Within r²SCAN, Fe3RuAl8 (P42/mnm) is found to have a mass density of 5.18 g cm⁻³, a formation energy with respect to competing phases of 16 meV per atom, a crystal binding energy relative to isolated atoms of 4.45 eV atom⁻¹ and a Fermi-level density of states of 0.03 per eV per atom. Within r2SCAN+rVV10, Pt2GaSe5F (Pmmn) is found to have a mass density of 7.49 g cm⁻³, a formation energy with respect to competing phases of 101 meV per atom and a crystal binding energy relative to isolated atoms of 4.06 eV atom⁻¹. AlGeTe (R-3m) was studied in r2SCAN+rVV10, where its mass density equals 4.47 g cm⁻³, its formation energy with respect to competing phases equals -36 meV per atom and its crystal binding energy relative to isolated atoms equals 3.77 eV atom⁻¹. Within r²SCAN, SrZr2NbN5 (P-1) is found to have a mass density of 6.02 g cm⁻³, a formation energy with respect to competing phases of -1 meV per atom and a crystal binding energy relative to isolated atoms of 6.37 eV atom⁻¹. ScTa2Mo2Co10Zn5 (I4/mmm) was studied in r²SCAN, where its mass density equals 9.80 g cm⁻³, its formation energy with respect to competing phases equals 35 meV per atom, its crystal binding energy relative to isolated atoms equals 4.41 eV atom⁻¹ and its Fermi-level density of states equals 0.30 per eV per atom. V3Cr5Ag2 (P4mm) was studied in r²SCAN, where its mass density equals 7.38 g cm⁻³, its formation energy with respect to competing phases equals 129 meV per atom, its crystal binding energy relative to isolated atoms equals 3.59 eV atom⁻¹ and its Fermi-level density of states equals 0.71 per eV per atom. Within r2SCAN+rVV10, MgSc2WTe6 (P-1) is found to have a mass density of 6.10 g cm⁻³, a formation energy with respect to competing phases of 52 meV per atom, a crystal binding energy relative to isolated atoms of 4.28 eV atom⁻¹ and a Fermi-level density of states of 0.12 per eV per atom. Within r²SCAN, LaSc3InN5 (R3m) is found to have a mass density of 5.90 g cm⁻³, a formation energy with respect to competing phases of 153 meV per atom and a crystal binding energy relative to isolated atoms of 5.72 eV atom⁻¹. Sc3AlN (Pm-3m) was studied in SCAN, where its mass density equals 3.43 g cm⁻³ and its Fermi-level density of states equals 0.48 per eV per atom. Within r2SCAN+D4, scandium oxybromide (ScOBr) (R-3m) is found to have a mass density of 4.37 g cm⁻³ and a formation energy with respect to competing phases of 12 meV per atom. Within r2SCAN+rVV10, Cu2Sn3SiN4 (P-421m) is found to have a mass density of 5.22 g cm⁻³, a formation energy with respect to competing phases of 121 meV per atom, a crystal binding energy relative to isolated atoms of 4.48 eV atom⁻¹ and a Fermi-level density of states of 0.20 per eV per atom. Within r²SCAN, Be4NiO5 (Pmn21) is found to have a mass density of 3.96 g cm⁻³, a formation energy with respect to competing phases of 29 meV per atom and a crystal binding energy relative to isolated atoms of 5.99 eV atom⁻¹. PrNd3 (I4/mmm) was studied in r²SCAN, where its mass density equals 6.65 g cm⁻³, its formation energy with respect to competing phases equals 21 meV per atom and its Fermi-level density of states equals 1.33 per eV per atom. NaV4O8 (P41) was studied in r2SCAN+U, where its mass density equals 4.05 g cm⁻³ and its formation energy with respect to competing phases equals 46 meV per atom. MgHf (P-3m1) (no spin) was studied in r²SCAN, where its mass density equals 7.44 g cm⁻³, its crystal binding energy relative to isolated atoms equals 4.00 eV atom⁻¹ and its Fermi-level density of states equals 0.538 per eV per atom. Y2V3Ni (C2) was studied in r²SCAN, where its mass density equals 5.67 g cm⁻³, its formation energy with respect to competing phases equals 216 meV per atom, its crystal binding energy relative to isolated atoms equals 4.40 eV atom⁻¹ and its Fermi-level density of states equals 0.84 per eV per atom. Within r2SCAN+U, CoNbF6 (I4/m) is found to have a mass density of 4.17 g cm⁻³ and a formation energy with respect to competing phases of 60 meV per atom. Within r2SCAN+U, BaLaMnF7 (Pna21) is found to have a mass density of 5.27 g cm⁻³ and a formation energy with respect to competing phases of 28 meV per atom. CrNiC (P21/m) was studied in r²SCAN, where its mass density equals 7.28 g cm⁻³, its formation energy with respect to competing phases equals 95 meV per atom, its crystal binding energy relative to isolated atoms equals 5.16 eV atom⁻¹ and its Fermi-level density of states equals 0.66 per eV per atom. bismuth vanadate (BiVO4) (C2/c) was studied in r²SCAN, where its mass density equals 7.31 g cm⁻³, its formation energy with respect to competing phases equals 80 meV per atom and its crystal binding energy relative to isolated atoms equals 5.09 eV atom⁻¹. In the lab, BiVO4 (pucherite, Pbcn) shows a density of 6.57 g/cm³. Y4B3 (C2/m) was studied in r²SCAN, where its mass density equals 4.53 g cm⁻³, its formation energy with respect to competing phases equals 54 meV per atom, its crystal binding energy relative to isolated atoms equals 5.36 eV atom⁻¹ and its Fermi-level density of states equals 0.55 per eV per atom. CaY4Zn5 (P4/mmm) was studied in r²SCAN, where its mass density equals 5.22 g cm⁻³, its formation energy with respect to competing phases equals 7 meV per atom, its crystal binding energy relative to isolated atoms equals 2.95 eV atom⁻¹ and its Fermi-level density of states equals 0.81 per eV per atom. Within r²SCAN, ZrSi3 (Cmcm) is found to have a mass density of 4.40 g cm⁻³, a formation energy with respect to competing phases of 100 meV per atom, a crystal binding energy relative to isolated atoms of 5.32 eV atom⁻¹ and a Fermi-level density of states of 0.22 per eV per atom. Within r²SCAN, CuAsO3 (C2/m) is found to have a mass density of 5.77 g cm⁻³, a formation energy with respect to competing phases of 93 meV per atom and a crystal binding energy relative to isolated atoms of 4.06 eV atom⁻¹. TaMo2C2 (P63/mmc) was studied in r²SCAN, where its mass density equals 10.91 g cm⁻³, its formation energy with respect to competing phases equals 277 meV per atom, its crystal binding energy relative to isolated atoms equals 6.97 eV atom⁻¹ and its Fermi-level density of states equals 0.55 per eV per atom. Within r²SCAN, Mn7ScS8 (Fm-3m) is found to have a mass density of 4.10 g cm⁻³, a formation energy with respect to competing phases of 70 meV per atom, a crystal binding energy relative to isolated atoms of 4.33 eV atom⁻¹ and a Fermi-level density of states of 0.21 per eV per atom. Within r2SCAN+rVV10, Y2BiO5 (P-1) is found to have a mass density of 6.69 g cm⁻³, a formation energy with respect to competing phases of 46 meV per atom and a crystal binding energy relative to isolated atoms of 6.07 eV atom⁻¹. Within r²SCAN, K2MgGeTe4 (I-42m) is found to have a mass density of 4.23 g cm⁻³, a formation energy with respect to competing phases of -15 meV per atom and a crystal binding energy relative to isolated atoms of 2.91 eV atom⁻¹. Within r²SCAN, CaGe2Bi2 (R-3m) is found to have a mass density of 7.02 g cm⁻³, a formation energy with respect to competing phases of 240 meV per atom, a crystal binding energy relative to isolated atoms of 3.02 eV atom⁻¹ and a Fermi-level density of states of 0.06 per eV per atom. Within r²SCAN, MnNi6Be3Si2 (P4/mmm) is found to have a mass density of 6.77 g cm⁻³, a formation energy with respect to competing phases of 106 meV per atom, a crystal binding energy relative to isolated atoms of 4.72 eV atom⁻¹ and a Fermi-level density of states of 0.39 per eV per atom. LaCuSiTeS3 (P-1) (no spin) was studied in r2SCAN+rVV10, where its mass density equals 4.40 g cm⁻³, its crystal binding energy relative to isolated atoms equals 4.61 eV atom⁻¹ and its Fermi-level density of states equals 0.242 per eV per atom. Within r²SCAN, Fe2Ru3Ge (R-3m) is found to have a mass density of 10.16 g cm⁻³, a formation energy with respect to competing phases of 263 meV per atom, a crystal binding energy relative to isolated atoms of 5.24 eV atom⁻¹ and a Fermi-level density of states of 0.87 per eV per atom.